DFT results

Q: What does r2SCAN+rVV10 give for vacancy-compensated Bi-doped HfO2 (monoclinic, P21/c) with 12.5% Bi on cation sites and 3.12% vacancies on O sites (no applied stress, one SQS realization with cell contents Hf28Bi4O62) (remark: not checked against measurements)?
A: The bulk modulus K (VRH) is 188 GPa and the Hill average of the shear modulus, μH is 82 GPa.

Task: estimate the optB88-vdW//rev-vdW-DF2 result for HCOOH adsorbed on Rh(111) with an Cl precoverage of 6.0 nm⁻² (in-plane cell area 1.01 nm²) (remark: the same calculation in rev-vdW-DF2 missed its lab check on clean surfaces).
Answer: adsorption energy ΔE_ads (exothermic negative) -0.78 eV

Q: What does rev-vdW-DF2 give for one rhenium atom on free-standing monolayer 1H-TaS2 with one tantalum vacancy (remark: not checked against measurements; the top is a crossing of two electronic states; leaving the opening costs more)?
A: The through-sheet diffusion barrier from the deepest site is 5.98 eV.

Task: estimate the r2SCAN with semicore states result for a Ga atom (bonded to 4 O at 1.83 to 1.86 Å) (the lower in coupling of 2 such) in InGaZnO4 in the amorphous phase (quenched structure 1, no defects) (remark: such values missed their lab check; a learned potential made the glass).
Answer: C_Q (e²qQ/h) of ⁷¹Ga -11.7 MHz

Q: What does PBE0-D3(BJ)//ωB97X-D3(BJ) give for the gas-phase dissociative ionization e⁻ + TaMeCl3 → TaCl3⁺ + CH3 + 2 e⁻ (remark: not checked against measurements)?
A: The Eth (thermochemical, 0 K) is 10.39 eV.

Task: estimate the ωB97M-V//PBE0-D3(BJ) result for the gas-phase reaction Al(N(CH3)2)F2 → AlHF2 + CH3NCH2 (remark: this method missed its lab check on main-group barriers; the saddle lies below the separated products).
Answer: one-step enthalpy of activation, 298 K 163.9 kJ/mol

Q: What does DFT (LDA) give for oxygen-deficient B-doped rutile TiO2 (2 Ti-site B and 1 O vacancy in 8 f.u.) (lowest-energy config. found, stress σ = 0, s.g. P1) (remark: not checked against measurements; the rutile cell is probably only metastable)?
A: The calculated electronic band gap is 2.32 eV.

Q: What does HSE06 on r2SCAN+rVV10 geometries give for Lu-doped wurtzite GaN with Lu on 16.7% of cation sites (no applied stress, one SQS realization with cell contents Ga40Lu8N48) (remark: this method missed its lab check)?
A: The calculated electronic band gap (counting any defect levels) is 3.26 eV.

Task: estimate the r2SCAN with HSE06 band edges result for Pt on a lattice site in carbon (C) (No. 227) (remark: spin-orbit coupling matters here, and is left out; less sure for a partly filled d or f shell; an unsure finite-size correction; the host's gap may be too narrow).
Answer: (2+/+) CTL above the VBM 1.39 eV and (2+/+) CTL below the CBM 3.91 eV

Q: What does DFT (r2SCAN) give for a Zn atom (bonded to 4 O; to 5 O without the defect; 2.53 Å from the defect) at an O vacancy (charge +2; the missing O was bonded to 2 In, 1 Ga and 1 Zn; nearest metals In at 2.1 Å, Ga at 2.2 Å, Zn at 2.5 Å, Zn at 3.6 Å and In at 3.6 Å) in non-crystalline In–Ga–Zn oxide with [In]:[Ga]:[Zn] = 1:3:2 (remark: not checked against measurements; a learned potential made the glass; without the cell's charged background, about 0.2 eV higher per unit of positive charge; with the core hole its sign may differ)?
A: The initial-state Zn 1s binding energy relative to the average for zinc in the defect-free film is 0.10 eV and the initial-state chemical shift of the Zn 1s XPS binding energy from the same atom's defect-free value is 0.15 eV.

Q: What does r2SCAN+rVV10 give for the reaction Si-C + HF → Si-F + H-C of one molecule with one Si-C bond in H-containing amorphous SiBCN (8 at.% H, simulated as Si28B24N54C8H10) (molecule-free starting structure, one bond selected as typical: 1.96 Å long, 3 N and 1 C on the Si to be attacked, 1 B and 3 Si on the outgoing C, whose other bonds lie at 80°, 108° and 134° to it) (remark: the glass is a bond-switching model)?
A: The Bader atomic charge Q of the attacked silicon centre is 2.97 e and the QTAIM charge of the leaving C atom is -2.66 e.

Task: estimate the r2SCAN ΔSCF result for an O atom (neighbours Zn at 1.93 Å (which has 4 O), In at 2.09 Å (4 O), In at 2.29 Å (5 O), Zn at 2.42 Å (5 O); 2.71 Å from the defect) at an O vacancy (charge +2; the missing O was bonded to 2 In and 1 Ga; nearest metals In at 2.2 Å, Ga at 2.7 Å, Zn at 2.7 Å, In at 2.7 Å and Zn at 3.0 Å) in amorphous In-Ga-Zn oxide (In:Ga:Zn = 2:1:1) (remark: not checked against measurements; a learned potential made the glass; without the cell's charged background, about 0.2 eV higher per unit of positive charge).
Answer: O 1s XPS binding energy shift vs. the mean over O atoms in the defect-free film 0.31 eV

Task: estimate the HSE06 on r2SCAN geometries result for a Zn atom (bonded to 4 O; 2.49 Å from the defect) at an O vacancy holding one H (charge +1; as H on metal; the missing O was bonded to 2 Ga and 1 Zn; nearest metals Zn at 1.9 Å, Ga at 2.1 Å, Ga at 2.2 Å, Ga at 3.2 Å and Zn at 3.2 Å) in non-crystalline Ga-Zn oxide of metal composition Ga:Zn = 1:1 (remark: such values missed their lab check; a learned potential made the glass).
Answer: ⁶⁷Zn quadrupole coupling C_Q (eQV_zz/h) 22.3 MHz

Task: estimate the DFT (r2SCAN) result for O on C's site at the Si core of the basal 30° Shockley partial in SiC (P63mc) (4H polytype, Burgers vector 1/3⟨1-100⟩, line along ⟨11-20⟩, glide plane (0001), core structure: glide set, with its core atoms paired along the line, one defect per 12.3 Å of line) (remark: not checked against measurements).
Answer: Fermi level above the bulk VBM at which the defect at the core changes between charge states +2 and +1 1.16 eV, Fermi level above the bulk VBM at which the defect at the core changes between charge states +1 and 0 1.29 eV, +2/+1 charge-state transition energy in the bulk crystal, away from the dislocation, referenced to the bulk valence band edge 1.70 eV and +1/0 charge-state transition energy in the bulk crystal, away from the dislocation, referenced to the bulk valence band edge 1.97 eV

Task: estimate the HSE06 ΔSCF on r2SCAN+rVV10 geometries result for a C atom (in C5H7O2; bonded to H and 2 C) of reacted acetylacetone (enol) (split into C5H7O2 (on Zr) and H (on O)) on bare monoclinic ZrO2(-111) (coverage 0.75 per nm²) (remark: not checked against measurements; other products may be lower).
Answer: C 1s core-level shift with respect to the C bound to H and 2 C atoms in gaseous Hacac -0.77 eV

Q: What does r2SCAN + transition-state theory with a kT/h prefactor give for a •Si≡SiO2 dangling-bond center close to the interface between SiO2 and (110)-oriented Si0.75Ge0.25 biaxially strained to Si (1.4 Å into the amorphous SiO2 from interface 1, total charge -1, reaction: Si-H + H in a bond of the channel → bare Si + H2) (remark: one path at one site in one model; the bonds that change differ from those named; the products have a lower arrangement; the same calculation in HSE06 missed its lab check)?
A: The log10(k_rev/s⁻¹) with zero-point energy correction at 125 °C is 6.5 and the log10(k_rev/s⁻¹) with zero-point energy correction at 400 °C is 9.3.

Task: estimate the ωB97M-V//ωB97X-D3(BJ) result for the gas-phase dissociation OSiMe3⁺ (rearranged) → SiMe3 + O⁺ (parent molecule: trimethylsiloxyl radical) (remark: not checked against measurements; unsure, as CCSD(T) disagrees).
Answer: reaction energy for dissociation at 0 K 12.90 eV

Task: estimate the optB88-vdW//rev-vdW-DF2 result for A15 Mo3Al (No. 223).
Answer: formation energy -0.23 eV atom⁻¹

Q: What does BEEF-vdW on rev-vdW-DF2 geometries give for an ordered monolayer of the carboxylic acid C9H18O2 (R-COOH → RCOO* + ½ H2, R = octyl) on bare Au(111) surface (Γ = 4.58 molecules nm⁻², 1/cell) (remark: this kind of calculation missed its lab check; such changes were mostly too negative; without the herringbone reconstruction)?
A: The coating-induced work function change is -0.62 eV.

Q: What does PBE0-D3(BJ)//ωB97X-D3(BJ) give for H⁺ fragment ion production via e⁻ + AlH(SiH3) → Al(SiH3) + H⁺ + 2e⁻ in the gas phase (remark: not checked against measurements)?
A: The Eth (thermochemical, 0 K) is 15.84 eV.

Task: estimate the PBEsol on HSE06 geometries result for a Si vacancy in zinc-blende Si0.5Ge0.5 (an ordered alloy, charge -2, spin 1, about C3v symmetry, nucleus: Si with 4 Ge at 2.40 to 2.44 Å, 2.44 Å from the atom with the most spin, mean of 6 alike) (remark: the ground state is unsure; the isotropic part lacks core polarization).
Answer: ²⁹Si isotropic hf coupling (Axx + Ayy + Azz)/3 -11.8 MHz and axial spin-dipolar term b of the ²⁹Si A-tensor (A∥ = a_iso + 2b) -2.68 MHz

Q: What does ωB97M-V/C-PCM//B3LYP-D4 give for H3PO4-mediated Si–N bond cleavage in the Si(NHSiH3)2(NH2)-NHSiH3 cluster model of SiN_x in water (associative attack at 1 molar etchant, with 3 more water molecules included explicitly) (remark: this method missed its lab check; ωB97M-V's Si-N barriers are far below those from measured etch rates)?
A: The Gibbs free energy barrier at 25 °C (largest rise from the reactants or any preceding minimum) is 36.3 kJ/mol and the per-bond log10 TST rate (rate in s⁻¹) for 1 M etchant at T = 25 °C is 6.4.

Q: What does PBE0-D3(BJ)//ωB97X-D3(BJ) give for the reactant complex of the gas-phase abstraction Pt(MeCp)(CH3)3 + CH3 → Pt(cyclo[C(CH2)CHCHCHCH])(CH3)3 + CH4 (in the doublet electronic state) (remark: not checked against measurements)?
A: The enthalpy relative to the separated reactants at 298 K is -4.4 kJ/mol.

Task: estimate the hybrid DFT (HSE06) result for Ca5Hg3 (No. 140) (r2SCAN-relaxed structure).
Answer: mean Fermi velocity vF 4.93 ×10⁵ m/s

Task: estimate the r2SCAN+rVV10 result for CF4 on the 0.25 ML fcc-O (2×2) precovered Ir(111) surface (not dissociated, surface concentration 0.98E14 cm-2).
Answer: minimum non-bonding separation of adsorbate F from surface Ir 3.02 Å and largest-magnitude change in C-F bond length on adsorption (signed) 0.010 Å

Task: estimate the DFT (r2SCAN) result for substitutional F on the O site in amorphous In-Zn-O (In:Zn = 1:1) (charge +1, as a fluoride ion, with F bonded to Zn at 2.06 Å, Zn at 2.07 Å, In at 2.11 Å) (remark: a learned potential made the glass).
Answer: highest defect-mode frequency in the harmonic, fixed-host approximation 392 cm⁻¹ and net Bader charge of that fluorine atom -0.79 e

Task: estimate the rev-vdW-DF2 result for the elementary step CH3CO* + * → CH3* + CO* on Co(0001).
Answer: breaking C–C bond length in the transition state 1.85 Å, ν‡ (magnitude of the imaginary frequency, fixed slab) 442 cm⁻¹, net Bader charge of the adsorbate at the transition state -0.49 e and ZPE(TS) − ZPE(reactant state) -0.07 eV

Task: estimate the DFT (r2SCAN) result for an In atom (bonded to 6 O; 3.81 Å from the defect) at interstitial H (charge -1; as a hydroxyl; nearest metals In at 2.6 Å, Ga at 2.7 Å, In at 2.7 Å, In at 2.7 Å and In at 2.8 Å) in non-crystalline In–Ga–Zn oxide with [In]:[Ga]:[Zn] = 10:1:1 (remark: not checked against measurements; a learned potential made the glass; it may ionize in a larger cell; metals trap two of the electrons, and in HSE06 such forms are almost never as stable as charge +1; without the cell's charged background, about 0.2 eV higher per unit of positive charge; with the core hole its sign may differ).
Answer: initial-state In 1s binding energy relative to the average for indium in the defect-free film 0.03 eV and initial-state chemical shift of the In 1s XPS binding energy from the same atom's defect-free value 0.04 eV

Task: estimate the transition-state theory with Eckart tunneling on ωB97M-V//ωB97X-D3(BJ) result for the bimolecular gas-phase abstraction step CH3 + PtCl2(CO)2 → CH3Cl + PtCl(CO)2 (remark: not checked against measurements; strong spin-orbit coupling is left out).
Answer: log10 of the high-pressure-limit rate constant (cm³ molecule⁻¹ s⁻¹) at 100 °C -19.3, log10 of the high-pressure-limit rate constant (cm³ molecule⁻¹ s⁻¹) at 200 °C -17.8, log10 of the high-pressure-limit rate constant (cm³ molecule⁻¹ s⁻¹) at 300 °C -16.8 and log10 of the high-pressure-limit rate constant (cm³ molecule⁻¹ s⁻¹) at 400 °C -16.1

Task: estimate the B2GP-PLYP-D3(BJ)//ωB97X-D3(BJ) result for the gas-phase ion-pair formation e⁻ + HfCp(NH2)2 → Hf(NH2)2⁺ + Cp⁻ + e⁻ (remark: not checked against measurements).
Answer: Eth (thermochemical, 0 K) 8.83 eV

Task: estimate the ωB97M-V without VV10//ωB97X-D3(BJ) result for gaseous NiF3 (name: nickel trifluoride).
Answer: μ 0.28 D

Task: estimate the DFT (r2SCAN) result for an O vacancy near the interface between amorphous Al2O3 and bixbyite In2O3(001), Al2O3 on top (4.7 Å into the bixbyite In2O3 from interface 1, total charge 0, reaction: the O vacancy + H2 → 2 H on its cations) (remark: one path at one site in one model; an end point may not be fully relaxed; only H's modes are counted; not checked against measurements).
Answer: ZPE correction to the forward barrier (H) -0.139 eV, zero-point vibrational energy (ZPVE) correction to the forward barrier height, deuterium case -0.098 eV, ZPE(transition state) − ZPE(final state) for hydrogen -0.077 eV, ΔZPE of the reverse barrier with deuterium -0.054 eV, ΔZPE of reaction for H -0.062 eV and zero-point vibrational energy (ZPVE) correction to the energy of reaction, deuterium case -0.044 eV